First-principles data

Task: estimate the DFT-HSE06 result for Pb6SnTe7 (R-3m).
Answer: calculated minimum direct energy gap 1.002 eV

Task: estimate the r2SCAN+D3(BJ) result for Cs6Au4BrCl (I4/mmm, No. 139) (remark: doubtful).
Answer: electron effective mass 0.49 m_e

Q: What does MACE-MPA-0 (machine-learned potential) give for Ti3Al5 (Pmmm, No. 47)?
A: The enthalpy of formation is -0.4 eV/atom.

Task: estimate the DFT-PBEsol result for Zr2FeHg (P4/mmm, No. 123).
Answer: B_0 124 GPa

Task: estimate the DFT-HSE06 result for Mg3Ca (Pm-3m, No. 221) (remark: without LO-TO splitting).
Answer: highest Γ-point phonon frequency 221 cm⁻¹

Task: estimate the DFT-HSE06 result for Ca5Sb2OTe (P4/mmm, No. 123).
Answer: mean atomic volume 27 A^3/atom

Task: estimate the rMS-RPBEl result for LaAuSe2 (C2/m, No. 12) (biaxially strained by -1% in the (001) plane).
Answer: mean atomic volume 32 A^3/atom

Task: estimate the DFT-PBEsol result for potassium aluminate (Pna21, No. 33) (at the lattice parameters of AgAlO2).
Answer: softest optical mode frequency at q = 0 (negative if unstable) -56.03 cm⁻¹

Task: estimate the DFT-HSE06 result for Mo3Co (Cmmm, No. 65).
Answer: density of states within about 0.2 eV of the Fermi energy 0.469 states/eV per atom and average band velocity magnitude at E_F 6.333 10⁵ m/s

Q: What does rVV10 give for tin(II) bromide (C2/m, No. 12) (at a pressure of 8 GPa)?
A: The softest optical mode frequency at q = 0 (negative if unstable) is 41.88 cm⁻¹.

Task: estimate the DFT-r2SCAN result for Ca4Po3Te (Pm-3m) (+3.6% biaxial strain in the (001) plane, other dimensions held).
Answer: strain energy 23.40 meV per atom and ⟨σ_∥⟩ (tension positive) 2.739 GPa

Q: What does DFT-HSE06 give for V2B3 (Cmcm, No. 63) (uniaxial strain ε = +1% along [100])?
A: The density of states within about 0.2 eV of the Fermi energy is 0.297 states/eV per atom, the strain energy is 1.289 meV per atom and the uniaxial stress σ (positive in tension) is 5.104 GPa.

Task: estimate the DFT-r2SCAN result for Na2SnCl5F (Cm, No. 8).
Answer: electron effective mass 0.65 m_e

Q: What does DFT-PBEsol give for RhCu4 (I4/mmm, No. 139)?
A: The C33 is 206.7 GPa, the C44 is 109.7 GPa, the polarization-averaged intraband plasma energy is 5.971 eV, the ω_p (basal plane) is 6.428 eV, the unscreened plasma frequency along c is 4.929 eV and the product of resistivity and electron mean free path, averaged over directions is 7.281 10⁻¹⁶ Ω m².

Task: estimate the GFN1-xTB (tight binding) result for AlB4N5 (I-4m2, No. 119) (remark: doubtful).
Answer: directionally averaged hole effective mass (harmonic mean) 1.672 m_e

Task: estimate the OFR2 result for Pt5Ni (P4/mmm, No. 123).
Answer: mean atomic volume 14 A^3/atom